First-principles data

| crystal | space group | functional | result |
|---|---|---|---|
| tetragonal Ba2Ca2P2S | I4/mmm | r2SCAN+rVV10 | conduction-band effective mass parallel to the ab plane 0.26 m₀; electron effective mass along c 1.6 m₀ |
| monoclinic KNaYF5 | C2/c | DFT (r2SCAN) | effective mass of electrons at an angle of 16° to the crystallographic c axis 0.61 m₀; conduction-band effective mass along b 0.64 m₀; effective electron mass at 16° to the a* axis 0.66 m₀ |
| monoclinic Ca2NiTeO6 | P21/c | r2SCAN+U | electron effective mass m_n* (density of states) 0.55 m₀; N_c at 300 K 1e+19 cm⁻³; energy of the next same-spin conduction band above the lowest conduction band 0.10 eV; hole effective mass 2.6 m₀; m_dh* 3.7 m₀; VB effective density of states at 300 K 1.8e+20 cm⁻³ |
| orthorhombic CeGdAl2O6 | Imm2 | r2SCAN+U | opposite-spin valence band edge below the VBM 2.57 eV; width of the fully spin-polarized energy window above the CBM 0.16 eV |
| Ni2BiAs | Pbcm | DFT (r2SCAN) | electronic density of states N(E_F) with SO coupling 0.62 per eV per atom |
| hexagonal Nb3InBi5 | P6/mmm | r2SCAN+rVV10 | imaginary part of the interband dielectric function at 3 eV 18; imaginary part of the interband dielectric function at 5 eV 8.4 |
| tetragonal Rb4RhO5 | I4 | DFT (r2SCAN) | formation enthalpy -1.21 eV/atom |
| triclinic KSnSe3 | P-1 | r2SCAN+SOC | spin splitting of the valence band 0.00 meV; spin-splitting coefficient α_VB 0.00 eV Å; energy separation of the spin-split conduction bands 0.00 meV; linear spin-splitting coefficient of the conduction band 0.00 eV Å |
| tetragonal Ag2BeSnS4 | I-42m | hybrid DFT (HSE06) | computed direct gap E_g^dir 1.45 eV; computed band gap including spin-orbit coupling 1.45 eV; computed minimum vertical band gap in the presence of SOC 1.45 eV |
| monoclinic RbSn3Cl7 | C2/m | hybrid DFT (HSE06) | computed energy band gap 3.11 eV |
| Y5SnSe5 | C2/m | r2SCAN+rVV10 | unscreened Drude plasma energy 2.81 eV; lowest unscreened intraband plasma energy over electric-field directions 2.51 eV; lowest-energy plasmon 1.00 eV; extent of the optically clear region above the plasmon energy 0.17 eV; solar absorptance of an opaque sample 70 %; visible transmittance T_vis at a film thickness of 10 nm 60 % |
| rhombohedral FrKH2 | R-3m | r2SCAN+rVV10 shifted to the HSE06 gap | long-wavelength refractive index 1.73; optical dielectric constant 3.00; index of refraction at 589 nm 1.80; long-wavelength birefringence 0.007; birefringence (λ = 589 nm) 0.014; ν_d 13 |